Calculated properties

Y₃VO₆ (R-3, rhombohedral)
functional: r2SCAN with independent particles and HSE06's gap, where absorption reaches 1 per μm
remark: by direct transitions alone, 0.03 eV above the indirect gap
photon energy at which the absorption coefficient reaches 1 μm⁻¹: 3.12 eV

orthorhombic magnesium germanium nitride
functional: r2SCAN with independent particles and HSE06's gap, where absorption reaches 1 per μm
photon energy at which the absorption coefficient reaches 1 μm⁻¹: 4.25 eV

post-titanite CaGe₂O₅
functional: r2SCAN with independent particles and HSE06's gap, where absorption reaches 1 per μm
photon energy at which the absorption coefficient reaches 1 μm⁻¹: 5.11 eV

CaMnSnO₄ (Pnma, orthorhombic)
functional: r2SCAN+U with independent particles and r2SCAN+U's gap, where absorption reaches 1 per μm
remark: 0.80 eV above the gap
photon energy at which the absorption coefficient reaches 1 μm⁻¹: 1.32 eV

scandium tungstate (Pbcn, orthorhombic)
functional: r2SCAN with independent particles and HSE06's gap, where absorption reaches 1 per μm
remark: by direct transitions alone, 0.12 eV above the indirect gap
photon energy at which the absorption coefficient reaches 1 μm⁻¹: 5.89 eV

Ag2BeSiTe4 (I-4), gap: HSE06, wavelength: 589, thickness: 500
functional: r2SCAN with independent particles and HSE06's gap, where absorption reaches 1 per μm
remark: by direct transitions alone, 0.39 eV above the indirect gap
photon energy at which the absorption coefficient reaches 1 μm⁻¹: 2.16 eV

ZnBe3Se4 (P-43m)
functional: an independent-particle absorption spectrum (r2SCAN+rVV10, shifted to HSE06's gap)
remark: 0.49 eV above the gap
photon energy at which the absorption coefficient reaches 1 μm⁻¹: 4.03 eV

yttrium hafnate pyrochlore, gap: own, wavelength: 589, thickness: 500
functional: r2SCAN with independent particles and PBE0's gap, where absorption reaches 1 per μm
remark: 0.90 eV above the gap
photon energy at which the absorption coefficient reaches 1 μm⁻¹: 6.44 eV

SrYScTe₄ (Pnma, orthorhombic)
functional: r2SCAN with independent particles and HSE06's gap, where absorption reaches 1 per μm
remark: 0.61 eV above the gap
photon energy at which the absorption coefficient reaches 1 μm⁻¹: 1.89 eV

LiCaAs (Pnma, orthorhombic)
functional: an independent-particle absorption spectrum (r2SCAN, shifted to HSE06's gap)
remark: 0.54 eV above the gap
photon energy at which the absorption coefficient reaches 1 μm⁻¹: 2.37 eV

TiSn₂O₄ (P4₂/mbc, tetragonal), gap: own, wavelength: 589, thickness: 500
functional: r2SCAN with independent particles and r2SCANh's gap, where absorption reaches 1 per μm
remark: by direct transitions alone, 0.06 eV above the indirect gap
photon energy at which the absorption coefficient reaches 1 μm⁻¹: 1.92 eV

chalcopyrite silver aluminum disulfide (I-42d, tetragonal)
functional: r2SCAN+rVV10 with independent particles and HSE06's gap, where absorption reaches 1 per μm
photon energy at which the absorption coefficient reaches 1 μm⁻¹: 3.37 eV

orthorhombic dicalcium silicide, gap: HSE06, wavelength: 589, thickness: 500
functional: r2SCAN with independent particles and HSE06's gap, where absorption reaches 1 per μm
remark: 0.40 eV above the gap
photon energy at which the absorption coefficient reaches 1 μm⁻¹: 1.11 eV

murdochite-type Ni₆MnO₈ (Fm-3m, cubic)
functional: r2SCAN+U with independent particles and r2SCAN+U's gap, where absorption reaches 1 per μm
remark: by direct transitions alone, 0.39 eV above the indirect gap
photon energy at which the absorption coefficient reaches 1 μm⁻¹: 2.75 eV

rhombohedral LaAlO3 (R-3c)
functional: r2SCAN with independent particles and HSE06's gap, where absorption reaches 1 per μm
remark: 0.44 eV above the gap
photon energy at which the absorption coefficient reaches 1 μm⁻¹: 5.91 eV

NaYGeO4 (Pnma)
functional: r2SCAN with independent particles and HSE06's gap, where absorption reaches 1 per μm
remark: by direct transitions alone, 0.25 eV above the indirect gap
photon energy at which the absorption coefficient reaches 1 μm⁻¹: 5.79 eV

Bi₄Ta₂O₁₁ (P-1, triclinic), gap: HSE06, wavelength: 589, thickness: 500
functional: r2SCAN with independent particles and HSE06's gap, where absorption reaches 1 per μm
photon energy at which the absorption coefficient reaches 1 μm⁻¹: 4.17 eV

Rb₂Sb₄S₇ (P-1, triclinic)
functional: r2SCAN with independent particles and HSE06's gap, where absorption reaches 1 per μm
photon energy at which the absorption coefficient reaches 1 μm⁻¹: 2.78 eV

Ca2HgZnS4 (I-42m)
functional: r2SCAN+rVV10 with independent particles and HSE06's gap, where absorption reaches 1 per μm
remark: by direct transitions alone, 0.16 eV above the indirect gap
photon energy at which the absorption coefficient reaches 1 μm⁻¹: 2.72 eV

RbPd₃O₆ (C2/m, monoclinic)
functional: an independent-particle absorption spectrum (r2SCAN, shifted to HSE06's gap)
remark: by direct transitions alone, 0.09 eV above the indirect gap
photon energy at which the absorption coefficient reaches 1 μm⁻¹: 1.99 eV

CdAl₄As₄Se (R3m, rhombohedral)
functional: r2SCAN+rVV10 with independent particles and HSE06's gap, where absorption reaches 1 per μm
remark: by direct transitions alone, 0.32 eV above the indirect gap
photon energy at which the absorption coefficient reaches 1 μm⁻¹: 2.54 eV

CuAlSnS4 (Imma), gap: HSE06, wavelength: 589, thickness: 500
functional: r2SCAN with independent particles and HSE06's gap, where absorption reaches 1 per μm
remark: by direct transitions alone, 0.10 eV above the indirect gap
photon energy at which the absorption coefficient reaches 1 μm⁻¹: 1.56 eV

Sr2PbO4 (Cmce), gap: HSE06, wavelength: 589, thickness: 500
functional: r2SCAN with independent particles and HSE06's gap, where absorption reaches 1 per μm
remark: 0.51 eV above the gap
photon energy at which the absorption coefficient reaches 1 μm⁻¹: 3.21 eV

CuNiMnO₄ (Imma, orthorhombic)
functional: r2SCAN+U with independent particles and r2SCAN+U's gap, where absorption reaches 1 per μm
remark: by direct transitions alone, 0.11 eV above the indirect gap
photon energy at which the absorption coefficient reaches 1 μm⁻¹: 0.93 eV

Sc₃AlO₆ (R-3, rhombohedral)
functional: an independent-particle absorption spectrum (r2SCAN, shifted to HSE06's gap)
remark: by direct transitions alone, 0.13 eV above the indirect gap
photon energy at which the absorption coefficient reaches 1 μm⁻¹: 6.42 eV

chalcopyrite cadmium germanium diphosphide (I-42d, tetragonal)
functional: r2SCAN with independent particles and HSE06's gap, where absorption reaches 1 per μm
photon energy at which the absorption coefficient reaches 1 μm⁻¹: 1.89 eV